Computed values

Compound  Symmetry  Case  Functional  Strain energy [meV/atom]  Tension-positive uniaxial stress [GPa]
Sb2SeTe2  R3m, No. 160  +2% uniaxial strain parallel to [11-20]  PBE+D3(BJ)  1.937  1.048